{"formula": "tetragonal Zn4AgAu5", "sg": "P4/mmm", "case": "In(Zn) center (8-fold site), 1 in every 16 substituted", "xc": "vdW-DF2", "remark": "doubtful: it includes the strain energy of another functional's geometry", "substitution energy [eV]": 0.48}
{"formula": "monoclinic Mg2BaSb2", "sg": "C2/c", "case": "Te(Sb) center, 1 in every 16 substituted", "xc": "HSE06", "remark": "doubtful: it includes the strain energy of another functional's geometry", "substitution energy [eV]": 0.16}
{"formula": "SrSn2Te3", "sg": "C2/m", "case": "Sb substituting for Te (site 1 of 2), 1 in 15", "xc": "r2SCAN+SOC", "remark": "doubtful: it includes the strain energy of another functional's geometry", "substitution energy [eV]": 1.28}
{"formula": "cubic NiIrV6", "sg": "Pm-3", "case": "Mn(Ir) center, 1 in every 4 substituted", "xc": "MACE-MPA-0 (machine-learned potential)", "substitution energy [eV]": 1.23}
{"formula": "tetragonal AlCoTi", "sg": "I4mm", "case": "Zr(Ti) center, 1 in every 9 substituted", "xc": "PBEsol", "substitution energy [eV]": 0.32}
{"formula": "rhombohedral potassium niobium oxide", "case": "Zn(Nb) center, 1 in every 7 substituted", "xc": "HSE06", "remark": "doubtful: it includes the strain energy of another functional's geometry", "substitution energy [eV]": 12.36}
{"formula": "chalcopyrite copper aluminum sulfide", "sg": "I-42d", "case": "Pb(Al) center, 1 in every 8 substituted", "xc": "SCAN", "remark": "doubtful: it includes the strain energy of another functional's geometry", "substitution energy [eV]": 3.47}
{"formula": "Sc3PdNi2", "sg": "P4/mmm", "case": "Fe substituting for Ni, 1 in 8", "xc": "r²SCAN", "substitution energy [eV]": 1.20}
{"formula": "La8As3P3N", "sg": "R-3m", "case": "O substituting for P, 1 in 6", "xc": "MACE-MPA-0 (machine-learned potential)", "substitution energy [eV]": -1.95}
{"formula": "AlTi2N MAX phase", "case": "Mg(Al) center, 1 in every 8 substituted", "xc": "PBEsol", "substitution energy [eV]": 1.16}
{"formula": "half-Heusler PdZrGe", "sg": "F-43m", "case": "Nb(Zr) center, 1 in every 8 substituted", "xc": "r²SCAN", "substitution energy [eV]": 2.05}
{"formula": "monoclinic Ba2GeSe4", "sg": "P21/m", "case": "P(Se) center (site 2 of 3), 1 in every 16 substituted", "xc": "LDA", "remark": "doubtful: it includes the strain energy of another functional's geometry", "substitution energy [eV]": 2.32}
{"formula": "gamma-Nb4N3", "case": "Au(Nb) center (5-fold site), 1 in every 20 substituted", "xc": "PBEsol", "substitution energy [eV]": 3.81}
{"formula": "orthorhombic Cu7Ag", "sg": "Fmmm", "case": "Zn(Ag) center, 1 in every 4 substituted", "xc": "LDA", "remark": "doubtful: it includes the strain energy of another functional's geometry", "substitution energy [eV]": -0.92}
{"formula": "monoclinic Cd5MgTe6", "sg": "P2", "case": "Bi(Cd) center (site 3 of 3), 1 in every 10 substituted", "xc": "PBEsol", "remark": "doubtful", "substitution energy [eV]": 1.77}
{"formula": "orthorhombic silver aluminum oxide", "sg": "Pna21", "case": "Zn(Al) center, 1 in every 8 substituted", "xc": "HSE06", "substitution energy [eV]": 6.47}